- tetragonal Li<sub>3</sub>NbO<sub>4</sub> in #139: M11 calculated direct band gap 8.149 eV
- monoclinic CoPtNi<sub>6</sub>Si<sub>8</sub> in #6, (001)-plane biaxial strain: -3%, cell clamped out of plane: r2SCAN+rVV10 calculated VBM–CBM gap 0.0 eV
- Pd5Bi in Cmme, +0.75% uniaxial strain along [100]: HSE06 calculated VBM–CBM gap 0.0 eV
- rhombohedral Ir<sub>2</sub>AgCu<sub>3</sub>Al<sub>2</sub> in #160, (0001) plane strained biaxially by -2%: PBEsol N(E) within ~0.2 eV of E<sub>F</sub> 0.448 states/eV per atom, E<sub>strain</sub> 13.92 meV atom⁻¹, direction-averaged in-plane stress σ<sub>ip</sub> (positive for tension) -8.294 GPa